In3 S6 Sc1 (space group #109) by r²SCAN+rVV10 => magnetic moment per atom 0.00 μB/atom
N1 Se4 Sr1 V3 (space group #38) by DFT (r2SCAN) => ΔH<sub>f</sub> -1.12 eV per atom
Bi5 Ga3 (space group #12) by r²SCAN+rVV10 => magnetic moment per atom 0.00 μB/atom
ZnSnSiO5 (space group P-1) by r²SCAN+rVV10 => crystallographic density D<sub>x</sub> 5.41 g/cm³, formation energy ΔE<sub>cp</sub> relative to the most competing phases 88 meV atom⁻¹, atomisation energy per atom 5.25 eV per atom
Al2 O5 Sr2 (space group #29) by DFT (r2SCAN) => ΔH<sub>f</sub> -3.24 eV per atom
SrZr2O5 (space group P21/c) by DFT (r2SCAN) => ΔH<sub>f</sub> -3.58 eV per atom
Ba2 K1 Na1 S3 (space group #160) by r²SCAN+rVV10 => crystallographic density D<sub>x</sub> 3.32 g/cm³, formation energy ΔE<sub>cp</sub> relative to the most competing phases 62 meV atom⁻¹, atomisation energy per atom 4.15 eV per atom
Fe8 Sn1 (space group #148) by DFT (r2SCAN) => B<sub>0</sub> 158 GPa
Al1 B1 Li1 N4 P1 (space group #82) by DFT (r2SCAN) => magnetic moment per atom 0.00 μB/atom
Fe1 In1 O3 (space group #160) by DFT (r2SCAN) => crystallographic density D<sub>x</sub> 6.18 g/cm³, formation energy ΔE<sub>cp</sub> relative to the most competing phases 24 meV atom⁻¹, atomisation energy per atom 4.86 eV per atom
Ge1 Mn1 O4 (space group #109) by r²SCAN+U => volume per atom 9.3 Å3/atom
B1 Cr3 Zn1 (space group #63) by DFT (r2SCAN) (remark: the magnetic order is undecided) => largest atom-resolved magnetic moment 2.82 μ_B, μ<sub>0M</sub> 0.00 T, abs((N_↑ − N_↓)/(N_↑ + N_↓)) at E<sub>F</sub> 0.00 %